Q: What does r2SCAN give for interstitial phosphorus diffusion in titanium disilicide [Cmcm, No. 63] (at the highest saddle point of the 3D migration path, P with 5 Si and 4 Ti neighbors and host Si off-site, while at the energy minimum P displaces one Si and sits on its site)?
A: The d_min(P-Si) is 2.12 Å, the d_min(P-Ti) is 2.47 Å and the distance from P to the nearest ideal Si lattice site (vacant) is 1.15 Å.